DFT results

crystal, space group, case, experiment, method, remark, result
t-ZrO2, -, "(100)-oriented surface, d_slab = 10.9 Å", -, DFT (PBE), "doubtful: the cells may differ in a second way, such as a distortion that only some of them made, so their differences needn't come from the stated change", average nearest-neighbor distance 2.033 Å; film thickness (nucleus to nucleus) 9.441 Å; separation of the closest pair of atoms 2.004 Å
orthorhombic Ge1 O4 Ti1, Pnc2, "Al_Ti, 1 of 4 replaced", -, DFT (PBE), -, cell spin magnetic moment 0.999 μB; largest atomic spin magnetic moment 0.175 μB
Ga3AlN4, P3m1, "(11-20) surface, 6.3 Å film", -, DFT (PBEsol), -, ionisation energy 5.92 eV
Ta3SeS3, Cm, -, -, DFT (PBE), -, D_calc 9.318 g/cc; average nearest-neighbor distance 2.501 Å; lattice constant a 13.83 Å; b-axis lattice constant 3.296 Å; lattice constant c 6.180 Å; conventional unit cell angle β 114.7 °
zinc-blende GaN, F-43m, "Pb substituting for Ga, 1 in 27", -, r²SCAN+rVV10, -, ΔE_sub 4.77 eV
Ce2YO3, P-3m1, "Lu substituting for Y, 1 in 4", -, r2SCAN meta-GGA, doubtful, N(E) within ~0.4 eV of EF 1.119 states/eV per atom
A15 Mo3Al, -, -, a = 4.95 Å (A15), DFT (PBE), -, lattice constant a 4.966 Å
PbCdTe2, R-3m, "neutral H interstitial, 28-atom cell", -, r2SCAN meta-GGA, -, N(E) within ~0.4 eV of EF 0.121 states/eV per atom
tetragonal Hf1 O4 Zr1, P-4m2, "Va_O⁰ (next to 2 Zr), 24 atoms/cell", -, HSE06@PBE, -, calculated largest energy gap near the Fermi level 3.701 eV; calculated electronic gap between occupied and empty levels 2.071 eV
rhombohedral Bi1 Ge1 Sb1 Te4, R3m, "ultrathin sheet, 1 ML", -, DFT (PBE), doubtful, ionisation energy 5.23 eV
trigonal C1 N2 Nb2 W1, P3m1, "Va_Nb⁰ (next to 3 C and 3 N), supercell size: 24 atoms, reference: pure elements", -, DFT (PBE), -, E_f 4.09 eV
In2GaAlSb4, P3m1, -, -, MACE-MPA-0 (machine-learned potential), -, G_Hill 20.98 GPa; E_VRH 54.30 GPa; stiffness matrix element C11 72.23 GPa; stiffness matrix element C12 33.46 GPa; stiffness matrix element C13 24.41 GPa; stiffness matrix element C33 86.84 GPa